| crystal | symmetry | method | volume [Å³/atom] |
|---|---|---|---|
| HfW$_2$C$_3$ | P6$_3$/mmc | r²SCAN | 10.9 |